First-principles data

1. Zn8Cu2Ru (C2/m, #12): r2SCAN meta-GGA shear modulus 44.3 GPa, Young's modulus 119 GPa, Poisson ratio 0.34, density 8.56 g/cm³, hydrostatic bulk modulus 127 GPa, universal anisotropy index 3.5
2. TiCaN2 (Pna21, #33): r2SCAN meta-GGA shear modulus 44.9 GPa, Young's modulus 119 GPa, Poisson ratio 0.33, density 3.28 g/cm³, hydrostatic bulk modulus 110 GPa, universal anisotropy index 1.2